With LDA, we obtain for BaPtNi in Imma an electronic DOS in a window of about ±0.4 eV centered on the Fermi energy of 0.580 states/eV per atom. With rVV10, we obtain for ZnYPS in R3̄m, no. 166 a bulk modulus B of 45 GPa. With BLYP, we obtain for AlGaIn₃P₅ in Cm, no. 8 a V/N of 25.3 Å3/atom. Calculations on Mo₂NbHfC₄ in Pmm2, no. 25 with HSE06 yield a V/N of 10.8 Å3/atom. Calculations on RbCuS in Cmcm with r²SCAN yield a calculated density of 2.973 g/cc, a mean NN distance of 2.523 Å, a unit-cell edge length a of 6.608 Å, a lattice parameter b of 11.42 Å, a unit-cell parameter c of 5.362 Å and a shortest interatomic distance involving Cu of 2.137 Å. With GGA-PBEsol, we obtain for TlKS in P3m1, no. 156 a mean electronic dielectric constant ε_∞ of 5.733 and a zero-frequency electronic refractive index (directional average) of 2.394. With r²SCAN, we obtain for Al₂Y in P6/mmm, no. 191 (biaxially strained by -1% in the (0001) plane) a V/N of 20.9 Å3/atom. With HISS, we obtain for FeCo3Cu2 in P2/m a net spin moment of 1.50 μB/atom. Calculations on Mo₃TiSi₂C₆ in P3m1, no. 156 (+0.75% uniaxial strain parallel to [0001]) with r²SCAN (remark: without LO-TO splitting) yield a highest-frequency Γ mode without LO–TO splitting of 757 cm^-1. Calculations on Co₃IrGeSi₃ in R3, no. 146 with PET-OMat-S (machine-learned potential) (remark: without LO-TO splitting) yield a highest-frequency Γ mode without LO–TO splitting of 393 cm^-1. Calculations on Co₂CaSiGe in I4mm, no. 107 with GGA-PBEsol yield a V/N of 15.0 Å3/atom. With r²SCAN, we obtain for Ni2GeO4 in Fd-3m (-2% biaxial strain in the (001) plane) a V/N of 9.7 Å3/atom.